magnesium-doped cubic BN (space group F-43m), 1.56% B-site substitution, 1.3×10²¹ cm⁻³, periodic array of neutral dopants, at the undoped r2SCAN lattice, no spin-orbit coupling by r2SCAN (remark: not checked against measurements; its carriers are neither clearly free nor bound; the valence band edge is ill-defined) → calculated average minority-spin in-gap impurity band energy relative to the VBM 0.17 eV, calculated bottom of the in-gap minority-spin impurity band, measured from the valence band maximum 0.09 eV, calculated energy from the top of the valence band to the top of the minority-spin impurity band within the bandgap 0.28 eV, occupancy of the minority-spin in-gap impurity band 51 %, weight of the minority-spin in-gap impurity states on the Mg site 4 %, contribution from the neighbours of Mg to the impurity band in the band gap (minority spin) 39 %
Sn-doped InAlP2 (P-4m2, 6.25% of Al sites substituted, 6.8×10²⁰ cm⁻³), ordered alloy, periodic array of neutral dopants, at the undoped r2SCAN lattice, no spin-orbit coupling by TASK on r2SCAN geometries (remark: not checked against measurements) → calculated average minority-spin in-gap impurity band energy relative to the VBM 2.50 eV, calculated bottom of the in-gap minority-spin impurity band, measured from the valence band maximum 2.37 eV, calculated energy from the top of the valence band to the top of the minority-spin impurity band within the bandgap 2.58 eV, occupancy of the minority-spin in-gap impurity band 0.0 %, weight of the minority-spin in-gap impurity states on the Sn site 28 %, contribution from the neighbours of Sn to the impurity band in the band gap (minority spin) 44 %